Computed values

At the DFT-PBE level, the (11-20) face of Al1 Cd1 In1 O4 (space group R3m) (d_slab = 8.3 Å) shows an E_vac − E_CBM of 4.47 eV.